Crystal  Space group  System  Method  Result
Ca4ZnSn2  R-3m  As substituting for Sn, 1 in 8  GGA-PBEsol  computed energy separation between the highest filled and lowest empty states 0.000 eV
In2S3  R-3c  Ti substituting for In, 1 in 16  HSE  computed energy separation between the highest filled and lowest empty states 0.934 eV; net spin magnetic moment per cell 1 μ_B; maximum atom-resolved spin moment 0.859 μ_B
TiS2  I41/amd  -  HSE  computed energy separation between the highest filled and lowest empty states 0.166 eV
LaSe2  C2/m  As_Se defect (next to 4 La and 1 Se), 1 out of 16  PBEsol0  computed energy separation between the highest filled and lowest empty states 1.067 eV; net spin magnetic moment per cell 1 μ_B; maximum atom-resolved spin moment 0.320 μ_B
Hg2MgTe3  Imm2  Zn_Mg defect, 1 out of 5  PBEsol+D3(BJ)  computed energy separation between the highest filled and lowest empty states 0.052 eV
Sn2CdPbSe4  P-1  Pb_Se× defect (next to 2 Cd, 1 Pb and 3 Sn), 32-atom supercell  LDA  computed energy separation between the highest filled and lowest empty states 0.000 eV
Pb4Sn2S3Se3  P1  Ga substituting for Pb (site 4 of 4), 1 in 8  GGA-PBEsol  computed energy separation between the highest filled and lowest empty states 0.000 eV
Ga6N4PAs  P3m1  Sn_Ga defect (site 5 of 6), 1 out of 18  r2SCAN-L  computed energy separation between the highest filled and lowest empty states 0.000 eV
wurtzite GaN  P63mc  Eu substituting for Ga, 1 in 18  HSE  computed energy separation between the highest filled and lowest empty states 2.685 eV; net spin magnetic moment per cell 6 μ_B; maximum atom-resolved spin moment 5.951 μ_B
hexagonal GaInO3  -  Te_Ga defect, Te doping level: 12.5%  HSE  computed energy separation between the highest filled and lowest empty states 0.000 eV
GeBi4Te7  P-3m1  Mg substituting for Bi (site 1 of 2), 1 in 12  HSE  computed energy separation between the highest filled and lowest empty states 0.000 eV
Fr2NaTlCl6  Fm-3m  neutral Tl-on-Fr antisite, 40-atom cell  HSE  computed energy separation between the highest filled and lowest empty states 3.105 eV